Computed values

cubic iron monoaluminide (space group Pm-3m), tensile axis ∥ [110], all other σ_ij = 0; DFT-r2SCAN (remark: a lower, probably false magnetic state was set aside; run without spin, though a magnetic state lies lower at the highest stress); Fe-Al bond length (most elongated bond of this type) under a tensile strain of 0%: 2.459 Å; Fe-Al bond length (most elongated bond of this type) under a tensile strain of 1%: 2.472 Å; Fe-Al bond length (most elongated bond of this type) under a tensile strain of 2.5%: 2.491 Å; Fe-Al bond length (most elongated bond of this type) under a tensile strain of 5%: 2.525 Å